Computed values

- HfZr2TiO8 (space group Pm), -1.5% biaxial strain in the (010) plane, other dimensions held: DFT (PBE) mean distance to the nearest neighbour 2.023 Å, shortest distance from Zr to its first shell of neighbours 2.059 Å, longest distance from Zr to its first shell of neighbours 2.312 Å
- trigonal CMo₂P₃Ru₂ (space group P3m1), +2.25% (0001) biaxial strain: PET-MAD-S 1.6 (machine-learned potential) energy relative to the unstrained cell 10.84 meV/atom, mean in-plane stress, positive in tension 5.492 GPa
- orthorhombic magnesium scandium gallium oxide MgScGaO₄ (space group Imma): MACE-MPA-0 (machine-learned potential) (remark: without LO-TO splitting) top optical phonon 620 cm-1
- rhombohedral titanium iron oxide TiFeO₃ (space group R3c), +0.75% (0001) biaxial strain: DFT-LDA net moment 0.8 μB/atom
- monoclinic AgLaSTe (space group P2₁/c), +1.6% (010) biaxial strain: MACE-MPA-0 (machine-learned potential) energy relative to the unstrained cell 3.320 meV/atom, mean in-plane stress, positive in tension 1.265 GPa
- Cu3VSe2S2 (space group Cmm2), +2.4% biaxial strain in the (010) plane, other dimensions held: DFT (PBE) hole mass (harmonic mean over directions) 0.690 m_e, energy relative to the unstrained cell 6.147 meV/atom, mean in-plane stress, positive in tension 1.983 GPa
- orthorhombic Cl₄I₄NbSb (space group Pmmm): SCAN (remark: doubtful: the cells may differ in a second way, such as a distortion that only some of them made, so their differences needn't come from the stated change) density of states within about 0.4 eV of the Fermi level 0.254 states/eV per atom
- orthorhombic ordered GaP₀.₂₅As₀.₇₅ (space group Amm2): PET-MAD-S 1.6 (machine-learned potential) energy of formation -0.5 eV/atom